Calculated properties

With r²SCAN, we obtain for AlInGaAs₃ [Cc] (remark: doubtful: it includes the strain energy of another functional's geometry) a ΔEf of -0.49 eV/atom.
With r2SCAN+D3(BJ), we obtain for the Bi_Te defect (next to 3 Pt) in HfPtSe₂Te₂ [P3m1] (1-in-8 replacement) an a of 3.884 Å, a c-axis lattice parameter of 11.82 Å, an average distance from the impurity site to the 3 nearest atoms of 2.723 Å and a relative variation of the volume per atom of -1.397 %.
With PBE+D3(BJ), we obtain for Sb2O2BrI [P4mm] (remark: doubtful) a hole conductivity effective mass (directional harmonic mean) of 0.576 m_e.
Calculations on TiPtGe₂ (1 0 0) [Pmn2₁] (film thickness 5.5 Å) with r²SCAN (remark: doubtful: it includes the strain energy of another functional's geometry) yield a surface formation energy of 1.51 J m-2.